We ran PBEsol on HSE06 geometries on $\mathrm{V_{Si}}$–$\mathrm{H_{i}}$ in zinc-blende Si$_{0.5}$Ge$_{0.5}$ (an ordered alloy, charge 0, spin 1/2, about Cs symmetry, nucleus: Si with 4 Ge at 2.40 to 2.41 Å, 2.4 Å from the atom with the most spin, mean of 2 alike) and found that its net unpaired spin inside the atomic Voronoi polyhedron is 0.040 electrons. When the point defect $\mathrm{Ru_{i}}$ in diamond cubic Si [Fd-3m, No. 227] (charge +1, spin 1/2, about D2d symmetry, nucleus: Si with 4 Si at 2.33 to 2.40 Å and 1 Ru at 2.44 Å, 2.44 Å from the atom with the most spin, mean of 4 alike) is calculated with PBEsol on HSE06 geometries, the net unpaired spin inside the atomic Voronoi polyhedron is 0.060 electrons. We ran r²SCAN on HSE06 geometries on Mg on Si's site in 4H-SiC [P63mc] (4H polytype, charge +1, spin 3/2, on the quasi-cubic site of Si, about C3v symmetry, nucleus: C with 4 Si at 1.88 to 1.90 Å, 2.91 Å from the atom with the most spin, mean of 6 alike) and found that its net unpaired spin inside the atomic Voronoi polyhedron is 0.070 electrons. When the point defect $\mathrm{Li_{i}}$ in monoclinic HfO$_{2}$ (charge 0, spin 1/2, about C1 symmetry, nucleus: Hf with 7 O at 2.05 to 2.23 Å, 3.3 Å from the atom with the most spin) is calculated with DD-PBE0 on HSE06 geometries (remark: this charge is never the stable one), the net unpaired spin inside the atomic Voronoi polyhedron is 0.031 electrons. When $\mathrm{V_{O}}$–$\mathrm{V_{Sn}}$ in cassiterite (SnO$_{2}$) (charge -1, spin 1/2, about C1 symmetry, nucleus: Sn with 6 O at 1.97 to 2.10 Å, 5.04 Å from the atom with the most spin) is calculated with DD-PBE0 on HSE06 geometries, the net unpaired spin inside the atomic Voronoi polyhedron is 0.000 electrons. When the point defect $\mathrm{Mg_{Si}}$ in alpha-quartz SiO$_{2}$ (charge -1, spin 1/2, about C1 symmetry, nucleus: Si with 4 O at 1.56 to 1.64 Å, 3.65 Å from the atom with the most spin) is calculated with PBEsol on HSE06 geometries (remark: HSE06, which gave the structure, may spread the hole too far), the net unpaired spin inside the atomic Voronoi polyhedron is 0.000 electrons. When $\mathrm{Al_{Si}}$–$\mathrm{V_{N}}$ in Si$_{2}$N$_{2}$O [Cmc2$_{1}$, No. 36] (charge -1, spin 1/2, about C1 symmetry, nucleus: Si with 1 O at 1.65 Å and 2 N at 1.74 to 1.76 Å, with the most spin) is calculated with PBEsol on HSE06 geometries, the net unpaired spin inside the atomic Voronoi polyhedron is 0.297 electrons. When the point defect $\mathrm{Ga_{As}}$ in zinc-blende GaAs [F-43m, No. 216] (charge -1, spin 1/2, about C3v symmetry, nucleus: As with 4 Ga at 2.45 Å, 7.96 Å from the atom with the most spin, mean of 3 alike) is calculated with HSE06, the net unpaired spin inside the atomic Voronoi polyhedron is 0.008 electrons and the local p-channel spin population (PAW-sphere projection) is 0.004 electrons. When $\mathrm{Fe_{Ga}}$–$\mathrm{H_{i}}$ in wurtzite GaN (charge +1, spin 5/2, about C3v symmetry, nucleus: Fe with 4 N at 1.91 to 2.21 Å, 1 H at 2.04 Å and 3 Ga at 2.65 Å, part of the defect and with the most spin) is calculated with HSE06, the net unpaired spin inside the atomic Voronoi polyhedron is 3.993 electrons, the PAW-sphere s spin population of the atom is 0.031 electrons, the local p-channel spin population (PAW-sphere projection) is 0.081 electrons and the d-projected spin magnetization within the atom's PAW sphere is 3.826 electrons. We ran r²SCAN on HSE06 geometries on $\mathrm{W_{In}}$–$\mathrm{V_{Ga}}$ in InGaZnO$_{4}$ [P2/m, No. 10] (Ga and Zn ordered in rows, charge +2, spin 1, on the In site with 6 O at a mean 2.19 Å, about C1 symmetry, nucleus: Zn with 4 O at 1.92 to 2.00 Å, 4.09 Å from the atom with the most spin) and found that its net unpaired spin inside the atomic Voronoi polyhedron is 0.036 electrons. When $\mathrm{C_{N}}$–$\mathrm{P_{Si}}$ in beta-Si$_{3}$N$_{4}$ (charge -1, spin 1/2, on the N site with 3 Si at a mean 1.74 Å, about Cs symmetry, nucleus: Si with 4 N at 1.71 to 1.75 Å, 2.91 Å from the atom with the most spin, mean of 2 alike) is calculated with HSE06 (remark: this charge is never the stable one), the net unpaired spin inside the atomic Voronoi polyhedron is 0.009 electrons, the PAW-sphere s spin population of the atom is 0.001 electrons, the local p-channel spin population (PAW-sphere projection) is -0.001 electrons and the d-projected spin magnetization within the atom's PAW sphere is 0.002 electrons. When O on C's site in C [Fd-3m] (charge +1, spin 1/2, about C3v symmetry, nucleus: C with 4 C at 1.54 to 1.55 Å, 2.52 Å from the atom with the most spin, mean of 6 alike) is calculated with r²SCAN on HSE06 geometries, the net unpaired spin inside the atomic Voronoi polyhedron is 0.010 electrons. When the point defect $\mathrm{P_{Si}}$ in zircon-type HfSiO$_{4}$ (charge 0, spin 1/2, about C2 symmetry, nucleus: Hf with 8 O at 2.11 to 2.27 Å, 3.5 Å from the atom with the most spin, mean of 2 alike) is calculated with DD-PBE0 on HSE06 geometries (remark: this charge is never the stable one), the net unpaired spin inside the atomic Voronoi polyhedron is 0.006 electrons. When the point defect $\mathrm{F_{O}}$ in θ-Al$_{2}$O$_{3}$ [C2/m, No. 12] (charge 0, spin 1/2, on the O site with 3 Al at a mean 1.79 Å, about Cs symmetry, nucleus: F with 3 Al at 1.81 to 1.98 Å, part of the defect, 1.97 Å from the atom with the most spin) is calculated with HSE06 (remark: this charge is never the stable one), the net unpaired spin inside the atomic Voronoi polyhedron is 0.109 electrons, the PAW-sphere s spin population of the atom is 0.017 electrons and the local p-channel spin population (PAW-sphere projection) is 0.043 electrons. We ran PBEsol on HSE06 geometries on the point defect $\mathrm{Si_{Hf}}$ in ordered Hf$_{0.5}$Zr$_{0.5}$O$_{2}$ [Pc, No. 7] (polar orthorhombic phase, Hf and Zr in alternate (001) planes, charge +1, spin 1/2, about C1 symmetry, nucleus: Si with 4 O at 1.62 to 1.70 Å and 1 Zr at 2.94 Å, part of the defect, 3.3 Å from the atom with the most spin) and found that its net unpaired spin inside the atomic Voronoi polyhedron is 0.000 electrons. We ran r²SCAN on HSE06 geometries on Cl on O's site next to a vacancy of O in monoclinic ZrO2 [P21/c] (charge -2, spin 1/2, on the O site with 4 Zr at a mean 2.21 Å and the O site with 3 Zr at a mean 2.09 Å, about C1 symmetry, nucleus: Zr with 6 O at 2.10 to 2.30 Å, with the most spin) and found that its net unpaired spin inside the atomic Voronoi polyhedron is 0.211 electrons.